amorphous In-Ga-Zn oxide (In:Ga:Zn = 3:2:1), O atom (bonded to 2 In and 2 Ga; 3.65 Å from the defect) at an O vacancy (charge +2; the missing O was bonded to 1 In and 2 Ga; nearest metals In at 2.2 Å, Ga at 2.4 Å, Ga at 3.2 Å, In at 3.7 Å and Ga at 3.8 Å) by r2SCAN (remark: such values missed their lab check; a learned potential made the glass) -> ¹⁷O quadrupolar coupling constant C_Q 2.85 MHz, η (EFG) 0.42